Computed values

HSE06 hybrid DFT gives Be on Ga's site next to a vacancy of Ga in wurtzite GaN (space group P63mc) (net spin 2 μB at charge +2 and 1 μB at charge +1) (remark: the same atoms are lower as another defect; such values missed their lab check) an emission width at 0 K (electron capture at charge +2) of 0.42 eV.

DFT (PBEsol) predicts that cubic trinickel silicide (space group Pm-3m) (Cu₃Au-type structure) has a lattice constant a of 3.463 Å. Experimentally, it has a = 3.497 Å (L1_2).

rev-vdW-DF2 gives the conversion of cyclo[C(CH<sub>3</sub>)(SiH)CHCHCHCH]* to cyclo[C(CH<sub>3</sub>)(Si)CHCHCHCH]* plus H* on the (210)-oriented, Si-terminated HfSi slab (axes b < c < a) (remark: this method missed its lab check) an activation barrier from the adsorbed reactant of 0.58 eV.

r2SCAN meta-GGA gives the O interstitial near the Al<sub>2</sub>O<sub>3</sub>/4H-SiC(0001) interface (0.4 Å into the amorphous Al2O3 from interface 2, the C face, (000-1), of 4H-SiC against Al2O3, bonded to 3 Si at charge +2, bonded to 2 Al + 1 C at charge -2) (remark: one site in one model; a metastable level in HSE06; includes a wider rearrangement of the stack; the defect moves or rebonds away from this site; the same calculation in HSE06 missed its lab check) a transition level above valence band of 4H-SiC (0/-2) of 0.22 eV.

rev-vdW-DF2 gives H<sub>2</sub>(ads) on H-precovered Ru(10-15) with an H areal density of 14.8 × 10^14 cm⁻² (supercell area of 1.35 nm²) (remark: an adsorbed state may be short-lived; it may split as it lands; the layer has a lower arrangement that the search missed) a shortest bond from adsorbate H to surface Ru of 1.76 Å and a H-H bond length within the adsorbate of 0.89 Å.

HSE06 ΔSCF on r²SCAN+rVV10 geometries gives a surface N atom (bonded to 3 H and Si; donating an H bond to Cl, donating an H bond to N; level with the adsorbate-free surface's top heavy atom) beside reacted HCl (split into Cl (with no bond to the surface) and H (on N)) on low-cristobalite SiO<sub>2</sub>(101) covered with NH<sub>2</sub> at an areal density of 4.9 nm⁻² (adsorbed at a surface density of 0.61 × 10¹⁴ per cm²) (remark: its lab check passed, but had no case like this; one of several forms of this termination; the surface is metastable, as it has a lower form; other products may be lower) a core-level N 1s binding energy (from the vacuum level of the adsorbate-free surface, calibrated to one measured line) of 405.20 eV.

transition-state theory with Eckart tunneling on ωB97M-V//ωB97X-D3(BJ) predicts that the gas-phase ligand-exchange reaction WH<sub>3</sub>Br<sub>2</sub> + SiH<sub>4</sub> → WH<sub>4</sub>Br + SiH<sub>3</sub>Br (remark: not checked against measurements; strong spin-orbit coupling is left out) has a log10 of the reaction probability per collision (100 °C, high-pressure limit) of -14.0, a log10 of the reaction probability per collision (200 °C, high-pressure limit) of -12.0, a log10 of the reaction probability per collision (300 °C, high-pressure limit) of -10.7 and a log10 of the reaction probability per collision (400 °C, high-pressure limit) of -9.7.

LAK on r²SCAN geometries predicts that a Ga atom (bonded to 4 O; 2.89 Å from the defect) at an O vacancy holding two H (charge 0; as two H on metals; the missing O was bonded to 2 In and 1 Ga; nearest metals In at 1.8 Å, In at 2.1 Å, Ga at 2.9 Å, In at 3.2 Å and In at 3.5 Å) in amorphous indium gallium zinc oxide with an atomic ratio of In:Ga:Zn = 10:1:1 (remark: such values missed their lab check; a learned potential made the glass) has a quadrupole coupling C_Q of ⁷¹Ga of 21.3 MHz.

DFT-LDA predicts that rutile TiO<sub>2</sub> with 2 Ti replaced by Ga and 1 oxygen vacancy in a supercell of 8 formula units ((110) epilayer commensurately strained on IrO<sub>2</sub>, most stable atomic arrangement identified, sp. gr. P1) (remark: not checked against measurements; for one orientation of the dopants; the film keeps a shear from its dopants' order) has a strain imposed on the film's plane through the basal lattice constant (positive if tensile) of -2.42 % and a strain imposed on the film's plane through lattice constant c (positive if tensile) of 6.58 %.

optB88-vdW//rev-vdW-DF2 predicts that the reaction CCHCHCC* → CHCHCC* + C* on Al/Co-terminated CoAl(110) (remark: not checked against measurements) has a reaction energy (each species adsorbed separately) of 0.54 eV.

r²SCAN on HSE06 geometries gives Co on the Hf site in zircon-type hafnium(IV) silicate (charge -3, spin 1, about C2v symmetry, nucleus: O with 1 Si at 1.63 Å and 2 Hf at 2.05 to 2.38 Å, 4.57 Å from the atom with the most spin, mean of 2 alike) (remark: in a test radical the isotropic part was over 25% off the all-electron value) an isotropic ¹⁷O hyperfine coupling a of -1.68 MHz and an axial ¹⁷O hyperfine coupling b (A∥ = a + 2b) of -0.20 MHz.

rev-vdW-DF2 gives an adlayer of NO on Al-terminated NiAl(100) (1.0 nm² cell) (remark: not checked against measurements) a mean adsorption energy per adsorbate (negative if bound) (1.0 per nm²) of -3.98 eV, a mean adsorption energy per adsorbate (negative if bound) (3.0 per nm²) of -3.86 eV and a mean adsorption energy per adsorbate (negative if bound) (6.0 per nm²) of -3.79 eV.

HSE06 hybrid DFT gives a pair made of F on the O site and Ca on the Al site in alpha-aluminum(III) oxide (charge +2, spin 1, about C1 symmetry, nucleus: Al with 6 O at 1.80 to 2.04 Å, 6.44 Å from the atom with the most spin) (remark: the isotropic part lacks core polarization) an isotropic ²⁷Al hyperfine coupling a of -7.75 MHz and an axial ²⁷Al hyperfine coupling b (A∥ = a + 2b) of -0.33 MHz.

rev-vdW-DF2 predicts that the transition state for O diffusion into the stepped Ir(211) surface (15.1×10¹⁴ O atoms/cm² adlayer (11 per cell), weakest-bound atom, others on the surface, between most stable sites at ≤ 2.15 Å and 2.15–4.3 Å depth) has a vibrational frequency of O in the fixed host (lower of two modes across the path) of 301 cm⁻¹ and a vibrational frequency of O in the fixed host (higher of two modes across the path) of 498 cm⁻¹.

HSE06 on r²SCAN geometries predicts that an O atom (bonded to 2 Ga and 1 Zn; 3.15 Å from the defect) at an O vacancy holding one H (charge +1; as H on metal; the missing O was bonded to 3 Ga; nearest metals Ga at 1.8 Å, Ga at 2.0 Å, Ga at 2.5 Å, Ga at 3.4 Å and In at 3.6 Å) in amorphous indium gallium zinc oxide with an atomic ratio of In:Ga:Zn = 1:4:1 (remark: such values missed their lab check; a learned potential made the glass) has a quadrupole coupling C_Q of ¹⁷O of -5.24 MHz.

optB88-vdW//rev-vdW-DF2 predicts that the reaction Ru(chd)(CO)3* → Ru(chd)(CO)2* + CO* on Al-terminated RuAl(100) precovered with 4.3 C2H5 per nm² (1.61 nm² cell, chd: 1,3-cyclohexadiene) (remark: the same calculation in rev-vdW-DF2 missed its lab check on clean surfaces' barriers; the saddle has no imaginary mode on a rigid slab; DFT didn't follow the whole path) has an activation barrier from the adsorbed reactant of 1.29 eV, an energy of the transition state relative to the gas-phase reactant of 0.38 eV and an energy of the transition state less that on the clean surface, both relative to the gas of 1.43 eV.